| crystal | symmetry | method | result | measured |
|---|---|---|---|---|
| BaO₆ | C2/c | r²SCAN | density 3.40 g/cc; formation energy with respect to competing phases 76 meV/atom; crystal binding energy relative to isolated atoms 3.56 eV/atom | - |
| PbO₂ | P-3m1 | vdW-DF-cx | density 8.92 g/cc; formation energy with respect to competing phases 115 meV/atom | PbO2 (P42/mnm): density = 9.37 g/cm³ (298 K) |
| VSbP | P2/m | r2SCAN+rVV10 | density 5.94 g/cc; formation energy with respect to competing phases 178 meV/atom; crystal binding energy relative to isolated atoms 4.20 eV/atom; N(EF) 0.51 per eV per atom | - |
| Al₂CdGeAs₄ | I-42m | r2SCAN+rVV10 | density 4.72 g/cc; crystal binding energy relative to isolated atoms 3.50 eV/atom | - |